Simulation summary

## Na6MgCH4I8 (space group No. 44)
r2SCAN results
enthalpy of formation: -1.1 eV/atom

## lead bismuth telluride PbBiTe (space group No. 164)
r²SCAN+rVV10 results
enthalpy of formation: -0.2 eV/atom

## sodium silver selenide NaAgSe (space group No. 129)
r²SCAN+rVV10 results
magnetization M: 0.0 μ_B/atom

## sodium magnesium hafnium hydride NaMgHfH5 (space group No. 156)
r2SCAN results
density: 4.54 g cm⁻³
E_coh per atom: 2.91 eV/atom
D(EF): 0.09 per eV per atom

## Er3CuSiS7 (space group No. 173)
r2SCAN results
enthalpy of formation: -1.8 eV/atom

## ordered ZrSe1.5S0.5 (space group No. 6)
HSE06+D3 results
magnetization M: 0.0 μ_B/atom

## lithium rhenium nitride LiReN2 (space group No. 194), temperature: 300
Boltzmann equation in PET-MAD, on a structure that the potential relaxed and DFT didn't results
mean lattice thermal conductivity κL at room temperature (BTE, machine learning potential): 41.68 W m-1 K-1
largest principal value of the lattice thermal conductivity tensor at room temperature (machine learning interatomic potential, phonon BTE): 55.39 W m-1 K-1
phonon thermal conductivity κph in the direction where it is lowest, from the Boltzmann equation with an ML potential at room temperature: 14.26 W m-1 K-1
κL,max/κL,min at room temperature (MLIP, BTE): 3.89
direction-averaged LTC in the isotopically pure limit at room temperature (MLP-based phonon BTE): 42.50 W m-1 K-1
mean relative phonon linewidth at room temperature (BTE, machine-learning potential): 0.9 %

## Mg5Sb2Te2 (space group No. 166)
optB86b-vdW results
calculated Eg^dir: 1.09 eV

## Dy-Mg-Cu-Ag compound DyMg4CuAg4 (space group No. 99)
PBEsol, at 300 K with vibrations results
finite-temperature volume V at room temperature (DFT-PBEsol, vibrations included): 18.56 Å^3/atom

## barium platinum silicide Ba3Pt3Si (space group No. 189)
r2SCAN results
enthalpy of formation: -0.7 eV/atom

## Ba3Sc2O6 (space group I4/mmm)
r2SCAN results
calculated band gap Eg: 2.4 eV

## beryllium hafnium fluoride BeHfF6 (space group No. 148)
r²SCAN, of the electrons alone, at long wavelengths results
index of refraction (n): 1.496
double refraction: 0.004